Task: estimate the r2SCAN result for willemite-II Si3N4 (under 15 GPa).
Answer: enthalpy relative to the P63/m structure 24.27 meV/atom